{"compound": "orthorhombic Li4Zn(NH2)6", "space_group": "C2221", "method": "r2SCAN meta-GGA", "position of the strongest infrared absorption band [cm-1]": 412, "band strength A of the most intense IR absorption [km/mol]": 675, "total infrared absorption intensity [km/mol]": 5227, "largest ωLO among the polar modes [cm-1]": 3508}
{"compound": "monoclinic SrBiGaO5", "space_group": "C2/c", "method": "r2SCAN meta-GGA", "position of the strongest infrared absorption band [cm-1]": 620, "band strength A of the most intense IR absorption [km/mol]": 996, "total infrared absorption intensity [km/mol]": 5353, "largest ωLO among the polar modes [cm-1]": 722}
{"compound": "hexagonal Zn2Mn3O8", "space_group": "P63mc", "method": "r2SCAN+U and HSE06", "position of the strongest infrared absorption band [cm-1]": 451, "band strength A of the most intense IR absorption [km/mol]": 5257, "total infrared absorption intensity [km/mol]": 11480, "largest ωLO among the polar modes [cm-1]": 730}
{"compound": "orthorhombic BaSr2TiO5", "space_group": "Immm", "method": "r2SCAN meta-GGA", "position of the strongest infrared absorption band [cm-1]": 309, "band strength A of the most intense IR absorption [km/mol]": 2165, "total infrared absorption intensity [km/mol]": 10203, "largest ωLO among the polar modes [cm-1]": 667}